Calculated properties

Re2WTi (space group R-3m, No. 166), gap: HSE06, wavelength: 365, period: 100, width: 30, height: 150 by PBEsol, with independent particles → real part of the film's complex refractive index at 365 nm 3.96, 365 nm k value of the film 3.41
SnRu4Sc3 (space group Im-3m, No. 229), gap: HSE06, wavelength: 365, period: 100, width: 30, height: 150 by r2SCAN, with independent particles → real part of the film's complex refractive index at 365 nm 3.93, 365 nm k value of the film 2.45
Ru3ZrSc2 (space group P-3m1, No. 164), gap: HSE06, wavelength: 365, period: 100, width: 30, height: 120 by r2SCAN, with independent particles → real part of the film's complex refractive index at 365 nm 3.79, 365 nm k value of the film 2.55
AlPt2Ti2Sb (space group I-42d, No. 122), gap: HSE06, wavelength: 365, period: 100, width: 30, height: 150 by PBEsol with the gap of HSE06, with independent particles → real part of the film's complex refractive index at 365 nm 2.96, 365 nm k value of the film 2.95